First-principles data

According to HSE06 on r²SCAN+rVV10 geometries, brookite TiO2 alloyed with Hf on the Ti sublattice (1 Hf per 8 formula units) (under stress-free conditions) (remark: the same calculation in r2SCAN+rVV10 missed its lab check; these methods wrongly put other TiO2 phases below rutile; the brookite cell's phonons weren't tested) has an energy relative to the rutile phase of -45.5 meV per formula unit. At the r²SCAN+rVV10 level, Sn(NMe2)4 adsorbed on β-Si3N4(0001) with 6.0 OH and 6.0 NH per nm² (molecular adsorbate, areal density 0.67 nm⁻²) (remark: the surface is metastable, as it has a lower form) shows a deformation energy of the surface of 0.61 eV, a deformation energy of the adsorbate of 0.25 eV, an interaction energy of the deformed adsorbate and surface of -2.14 eV and a nonlocal dispersion term of the adsorption energy of -0.61 eV.